| Crystal | System | Theory | Remark | Result |
|---|---|---|---|---|
| a Se vacancy with added 2 H near the interface of amorphous Al2O3 on monolayer WSe2 | 1.6 Å into the monolayer WSe2 from interface 1 | HSE06+D3(BJ) | one site in one model; includes a wider rearrangement of the stack; not checked against measurements | E_b relative to 2 free H atoms (positive if bound), at fixed charge q = 0 5.42 eV; E_b relative to 2 free H atoms (positive if bound), at fixed charge q = -1 5.44 eV; E_b relative to 2 free H atoms (positive if bound), at fixed charge q = -2 5.81 eV; binding energy (positive if bound) relative to 2 free H atoms (Fermi level at the VBM of monolayer WSe2) 6.85 eV; binding energy (positive if bound) relative to 2 free H atoms (Fermi level at mid-gap of monolayer WSe2) 5.61 eV; binding energy (positive if bound) relative to 2 free H atoms (Fermi level at the CBM of monolayer WSe2) 5.70 eV |
| V_O–2H complex near the Al2O3/GaN(0001) interface | 2.7 Å into the amorphous Al2O3 from interface 1, the Ga face, (0001), of GaN against Al2O3 | HSE | one site in one model; includes a wider rearrangement of the stack; a lower structure may be missing; the passivant doesn't stay bonded at the defect; not checked against measurements | energy released on binding 2 free H atoms, E_F = E_VBM of GaN 5.90 eV |